CsGaMo2O8 (P-3m1) | r2SCAN | E_above_hull: 0.0 meV atom⁻¹ | atomisation energy per atom: 5.31 eV atom⁻¹ | crystal density: 3.88 g cm⁻³